With PBEsol on r²SCAN+rVV10 geometries, we obtain for a free-standing (100) film of 8 cation layers cut from tetragonal (P42/nmc) HfO2 (indexed on a 3.6 × 3.6 × 5.2 Å cell, with 3 H2O taken up on each face per 37 Å² cell) (remark: the same calculation in r2SCAN+rVV10 missed its lab check; it may have no barrier to the lower form; rough, as the bare film leaves this phase; only metastable) an integral adsorption energy per H2O, starting from the uncovered film (negative for exothermic uptake) of -1.187 eV.

With r²SCAN+rVV10, we obtain for an unsupported 6-cation-layer ZrO2 (001) slab cleaved from the tetragonal P42/nmc phase (Miller indices referred to a 3.6 × 3.6 × 5.2 Å cell, 1 H2O adsorbed per 26 Å² surface cell on each side) (remark: this method missed its lab check; the film left that phase as it relaxed, and what it became depends on the search) an integral adsorption energy per H2O, starting from the uncovered film (negative for exothermic uptake) of -1.981 eV.

Calculations on a Pca2_1 Hf0.5Zr0.5O2 (001) slab in vacuum (8 cation layers) (1 × (F⁻ adsorbate on the positive side, substitutional F at an O site on the negative side) per 26 Å² cell, Hf and Zr occupying alternate planes, polar along c) with HSE06 on r²SCAN+rVV10 geometries (remark: not checked against measurements; rough, as the bare film leaves this phase) yield a reaction energy per pair of surface charges added to the bare film, consuming HF and releasing H2O (negative = favorable) of -1.511 eV.